Simulation summary

- Bi6ZnO8(SO4)2 (C2): r²SCAN position of the strongest infrared absorption band 1060 cm^-1, IR intensity of the most intense mode 2809 km/mol, total infrared intensity 21155 km/mol, ωLO,max 1191 cm^-1
- In2AlF9 (P321): r²SCAN position of the strongest infrared absorption band 598 cm^-1, IR intensity of the most intense mode 1616 km/mol, total infrared intensity 3630 km/mol, ωLO,max 721 cm^-1